Computed values

Crystal	Symmetry	Theory	Result
Sc3Zr2Sb3	P63/mcm	r2SCAN	spectral reflectance R(λ) at 450 nm 39 %; spectral reflectance R(λ) at 550 nm 42 %; spectral reflectance R(λ) at 633 nm 42 %; spectral reflectance R(λ) at 650 nm 41 %
cubic NbTa2Ti	F-43m, #216	r2SCAN	site-projected magnetic moment of Ti 0.74 μ_B; site-projected magnetic moment of Nb 0.16 μ_B
cubic CuLaMgZn	F-43m, #216	r2SCAN	cell volume per atom 21.1 A^3/atom
orthorhombic Nb3Ni2Pt3	Immm, #71	r2SCAN	spectral reflectance R(λ) at 450 nm 56 %; spectral reflectance R(λ) at 550 nm 62 %; spectral reflectance R(λ) at 633 nm 63 %; spectral reflectance R(λ) at 650 nm 63 %